At the PBEsol level, a Pt atom occupying a Ni lattice site in cubic NiSi2 (nickel disilicide) (Fm-3m) (remark: not checked against measurements; the real crystal may never be dilute in its defects) shows a ΔE_f relative to the most stable Pt site (Ni-rich limit set by E_f = 0 for a native defect) of 0.39 eV, a ΔE_f relative to the most stable Pt site (Si-rich limit set by E_f = 0 for a native defect) of 0.00 eV and an E_f − E_f,min for Pt sites at mid-range chemical potentials of 0.00 eV. According to PBEsol, a Pt atom occupying a Si lattice site in orthorhombic TiSi2 (titanium disilicide) (Cmcm) (the 4c Si site whose nearest neighbor is Si at 2.51 Å) (remark: not checked against measurements) has a ΔE_f relative to the most stable Pt site (Ti-rich limit set by E_f = 0 for a native defect) of 0.00 eV, a ΔE_f relative to the most stable Pt site (Si-rich limit set by E_f = 0 for a native defect) of 0.00 eV and an E_f − E_f,min for Pt sites at mid-range chemical potentials of 0.00 eV.